Computed values

Formula  Space group  Theory  Average Bader charge of Sc [e]  Average Bader charge of Fe [e]  Average Bader charge of Ga [e]
orthorhombic FeGaSc  Imma  r2SCAN  1.44  -0.62  -0.82